DFT results

Q: What does r2SCAN+rVV10 give for a surface Ir atom (bonded to H and 9 Ir; 1.2 Å below the adsorbate-free surface's top heavy atom) beside intact adsorbed SiH2(NMe2)2 on 0.25 ML O(fcc)/Ir(111)-(2×2) (θ = 0.98 nm⁻²) (remark: at best metastable, as a reacted form is lower)?
A: The length of the Ir–H bond is 1.67 angstrom, the smallest bond length d(Ir–Ir) is 2.71 angstrom and the longest Ir-Ir bond distance is 2.74 angstrom.